Computed values

O vacancy with added NH near the interface of Al2O3 on Al0.25Ga0.75N(0001), 0.8 Å inside the a-Al2O3 layer, measured from interface 1 with the Ga-face (0001) of Al0.25Ga0.75N
functional: HISS
remark: one site in one model; the same calculation in HSE06 missed its lab check
+2/0 CTL relative to the Al0.25Ga0.75N VBM: 0.99 eV